[rev-vdW-DF2] Al(C2H5)Cl2* dissociation to AlCl2* + C2H5* on Al3Ti(110)-Al (remark: this method missed its lab check): activation energy from the adsorbed reactant = 0.38 eV, apparent activation energy relative to the gas-phase reactant = -1.45 eV
[RPBE//rev-vdW-DF2] dissociation of adsorbed CH3CH(C)CH3 into adsorbed CH3C(C)CH3 and H on the Al/Co-terminated CoAl(110) surface: activation energy from the adsorbed reactant = 0.79 eV
[RPBE//rev-vdW-DF2] dissociation of adsorbed Al(CH2CHCH2)Cl into adsorbed Al(CH2CHCH2) and Cl on the Al/Rh-terminated RhAl(110) surface: activation energy from the adsorbed reactant = 0.48 eV
[RPBE//rev-vdW-DF2] oxygen atom transfer from the adsorbed CH(O)CHCHCHCH ring to the Ru(10-11) surface to leave adsorbed Cp: activation energy from the adsorbed reactant = 0.58 eV
[rev-vdW-DF2] isomerization of the cyclic adsorbate cyclo[C(CH2CH3)(O)CHCHCHCH]* to ring-opened CH3CH2C(O)CHCHCHCH* on Rh(111) (remark: this method missed its lab check): activation energy from the adsorbed reactant = 0.63 eV
[optB88-vdW//rev-vdW-DF2] reaction NiH(tmeda)Cl* → Ni(tmeda)Cl* + H* on Al/Ni-terminated NiAl(110), tmeda: tetramethylethylenediamine (remark: the same calculation in rev-vdW-DF2 missed its lab check; further bonds break past the saddle): activation energy from the adsorbed reactant = 0.54 eV
[RPBE//rev-vdW-DF2] SiCl4* → SiCl3* + Cl* on the Si-terminated TaSi2(10-12) surface (remark: the reactant is unbound in this method, so this means little): activation energy from the adsorbed reactant = 0.78 eV
[optB88-vdW//rev-vdW-DF2] bond scission of adsorbed WO2F that gives WOF* and O* on tungsten (110) (remark: the same calculation in rev-vdW-DF2 missed its lab check): activation energy from the adsorbed reactant = 0.08 eV
[rev-vdW-DF2] the reaction SiF(CH3)3* → Si(CH3)3* + F* on Mo(110) (remark: this method missed its lab check): activation energy from the adsorbed reactant = 0.63 eV, apparent activation energy relative to the gas-phase reactant = 0.09 eV
[optB88-vdW//rev-vdW-DF2] bond scission in SiHCl* yielding SiCl* + H* on Si-terminated TiSi(210) (axes chosen so that b < c < a) (remark: the same calculation in rev-vdW-DF2 missed its lab check): activation energy from the adsorbed reactant = 0.74 eV
[RPBE//rev-vdW-DF2] Mo(H2O)(NH)* → Mo(NH)* + H2O* on the Mo/N-terminated β-Mo2N(001) surface: activation energy from the adsorbed reactant = 0.52 eV
[optB88-vdW//rev-vdW-DF2] IrF* → Ir* + F* on H-precovered Ir(211) (5.5 H/nm²), lateral cell area: 1.09 nm² (remark: the same calculation in rev-vdW-DF2 missed its lab check on clean surfaces' barriers): activation energy from the adsorbed reactant = 1.04 eV, transition-state energy relative to the separately adsorbed products = 0.12 eV, coverage-induced shift of the transition-state energy from its clean-surface value, both relative to the gas phase = 0.84 eV